Formula	Space group	experiment	Theory	Crystal density [g/cm^3]	Energy relative to competing phases [meV per atom]	E_coh [eV/atom]
NaNO2	Imm2	density = 2.168 g/cm³ (β, 298 K)	r2SCAN+rVV10	2.27	31	3.88